Calculated properties

Calculations on iridium oxide (IrO2) (space group P4_2/mnm) ((110) in-plane biaxial strain of +1.5%, no out-of-plane cell relaxation) with PBE yield an electronic density of states near the Fermi level (within about 0.2 eV) of 0.525 states/eV per atom, an energy relative to the unstrained structure of 10.72 meV atom⁻¹ and a direction-averaged in-plane stress σip (positive for tension) of 10.08 GPa.